Computed values

* NiMnAl2O6 (R3), substrate: sapphire(0001): r²SCAN+U ε_misfit (best simple match on α-Al₂O₃(0001)) 1.7 %, lattice-mismatch strain for the best symmetry-conserving match to an α-Al2O3(0001) substrate 1.7 %, misfit strain for the best simple symmetry-preserving match to sapphire(0001) 1.7 %, area of the smallest cell commensurate with sapphire(0001) at no more than 2% misfit 20 Å²